Simulation summary

MACE-MPA-0 (machine-learned potential) predicts that CuSiO3 (R32) has a formation energy of -1.77 eV per atom.